compound	system	method	remark	result
Si0.5Ge0.5(100) with Si–Ge dimers each carrying OH on the Si and H on the Ge, the OH alternating sides along the row	reaction MoOCl4 → MoOCl3* + Cl* (opening one of the surface's Si-Ge bonds), 1.22 nm² cell, gas at 10 Pa	transition-state theory on HSE06-D3(BJ)//r2SCAN+rVV10	r2SCAN+rVV10 missed its lab check on sticking probabilities; a lower path may exist; an electron probably moves on adsorption; one random arrangement of the alloy; the product can fall back, so it assumes a further step that takes 1 s; the saddle covers only part of the step; the saddle may be that of another motion; with estimated vibrations	log10 of net reaction events per site per second at 150 °C, disregarding competing reactions -1.9; log10 of net reaction events per site per second at 250 °C, disregarding competing reactions -1.8; log10 of net reaction events per site per second at 350 °C, disregarding competing reactions -1.7; log10 of net reaction events per site per second at 450 °C, disregarding competing reactions -1.8
amorphous HfO2 with 6.7 OH per nm²	reaction O-[C2H6ClSi]* + Hf(NMe2)4 → O-Hf(NMe2)3* + [C2H6ClSi]NMe2 (Hf(NMe2)4 = tetrakis(dimethylamido)hafnium) at a full inhibitor layer of dichlorodimethylsilane (bound by SiMe2Cl2 + H* → SiC2H6Cl* + HCl; 3.3 per nm²), 1.19 nm² cell, gas at 10 Pa	transition-state theory on r2SCAN+rVV10	not checked against measurements; a higher saddle may lie on the way; an unconfirmed saddle; one patch of a glass that a learned potential made; other bonds change too; the separated products may be too high; with estimated vibrations	log10 of net reaction events per site per second at 150 °C, disregarding competing reactions -15.5; log10 of net reaction events per site per second at 250 °C, disregarding competing reactions -13.4; log10 of net reaction events per site per second at 350 °C, disregarding competing reactions -12.0
amorphous SiO2 with 4.1 OH per nm²	reaction O-[C3H9Si]* + TiI4 → O-TiI3* + [C3H9Si]I at a full inhibitor layer of (dimethylamino)trimethylsilane (bound by SiMe3(NMe2) + H* → SiC3H9* + C2H7N; 2.8 per nm²), less one molecule per cell,, 1.45 nm² cell, gas at 10 Pa	transition-state theory on HSE06-D3(BJ)//r2SCAN+rVV10	not checked against measurements; one patch of a glass that a learned potential made; the slab has a lower form; with estimated vibrations	log10 of net reaction events per site per second at 250 °C, disregarding competing reactions -13.4; log10 of net reaction events per site per second at 400 °C, disregarding competing reactions -10.6; log10 of net reaction events per site per second at 550 °C, disregarding competing reactions -8.8
amorphous Ta2O5 with 4.7 OH per square nanometre, following O-H* + MoOF4 → O-MoOF3* + HF	reaction MoOF3* + H2 → MoHF3(OH)*, 1.27 nm² cell, gas at 10 Pa	transition-state theory on rev-vdW-DF2//r2SCAN+rVV10	not checked against measurements; one patch of a glass that a learned potential made; the precursor's own reaction is doubtful; the product can fall back, so it assumes a further step that takes 1 s; the slab has a lower form; with estimated vibrations	log10 of net reaction events per site per second at 150 °C, disregarding competing reactions -24.7; log10 of net reaction events per site per second at 250 °C, disregarding competing reactions -21.9; log10 of net reaction events per site per second at 350 °C, disregarding competing reactions -20.0; log10 of net reaction events per site per second at 450 °C, disregarding competing reactions -18.6